OOH(ads) on Ir(111) precovered with cyclopentadienyl (Cp) groups at 1.9 per nm², slab cell with a surface area of 1.61 nm²
functional: rev-vdW-DF2
remark: an adsorbed state may be short-lived; the layer has a lower arrangement that the search missed
shortest adsorbate-to-substrate O–Ir bond distance: 1.99 angstrom
d(O–O) in the adsorbate: 1.47 angstrom
oxygen–hydrogen bond length in the adsorbate: 1.00 angstrom